* Ru5AuAl6 [Immm]: DFT-r2SCAN field gradient Vzz (Au) -9.25 ×10²¹ V/m², field gradient's asymmetry (Au) 0.84, quadrupole coupling size (Au) 122 MHz, highest NQR line (Au) 68.0 MHz
* La4Pt2Ga5 [P2/m]: DFT-r2SCAN field gradient Vzz (Pt) 38.3 ×10²¹ V/m², field gradient's asymmetry (Pt) 0.37